DFT results

H-terminated Si(100)-(2×1) (one H per dimer atom) after addition of 1.7 HCl per nm², recoil ejection of Cl from the surface, topmost Cl, bonded to 1 surface Si atom, initial velocity along the outward normal, 1.18 nm² supercell, T = 0 K by RPBE on r2SCAN geometries (remark: the same calculation in r2SCAN missed its lab check on differences between elements' cohesive energies) => frozen-atom removal energy (to take neutral Cl far away with every atom frozen) 3.82 eV
(2×1)-reconstructed Si₀.₅Ge₀.₅(100) surface with every dimer atom capped by a single Cl, recoil ejection of Cl from the surface, momentum imparted along the outward normal to Cl lying 0.11 Å below the uppermost atom and held to the surface by 1 Cl-Si bond, 1.22 nm² surface cell at 0 K by HSE06 on r2SCAN geometries (remark: not checked against measurements) => frozen-atom removal energy (to take neutral Cl far away with every atom frozen) 4.07 eV